Simulation summary

1. Ca3MgTe8 (#148): DFT-r2SCAN (remark: doubtful) mean electron mass 1.19 m_e
2. MnP-type palladium monosilicide, (010) face, 5.2 Å thick film: rev-vdW-DF2 work function 4.71 eV
3. GePt3 (#12), (010) face, 7.8 Å thick film: DFT-PBEsol density of states within about 0.2 eV of the Fermi level 0.677 states/eV per atom
4. Pb2TiSnO6 (Fm-3m): MS2 volume 12.7 Å³/atom
5. CMoW (#156): DFT-PBEsol lattice constant a 3.031 Å, lattice constant c 4.634 Å, density 13.14 g/cm³, mean distance to the nearest neighbour 2.105 Å, shortest distance between two atoms 2.105 Å
6. GaAlAsSb (P3m1), (11-20) surface, 8.4 Å film: DFT-PBE surface energy 0.44 J/m2
7. Be2CaGe2 (#129): DFT-r2SCAN density of states within about 0.2 eV of the Fermi level 0.162 states/eV per atom
8. ordered CdSe0.5Te0.5 (#156), (11-20) face, 8.9 Å thick film: DFT (LDA) ionization energy 5.70 eV
9. HfSe8Sn3 (#10): PBE+D3(BJ) density of states within about 0.4 eV of the Fermi level 0.153 states/eV per atom
10. ordered Ta0.5Nb0.5N (#187), (11-20) face, 8.9 Å thick film: DFT-PBE surface energy 2.97 J/m2
11. AlGaS3 (#8): DFT-PBEsol (remark: doubtful) hole mass (harmonic mean over directions) 1.022 m_e
12. OsPTi (#157), point defect V(P)^{0} (next to 3 Os and 6 Ti), 27-atom supercell, elemental reference states: DFT-PBEsol defect formation energy 3.91 eV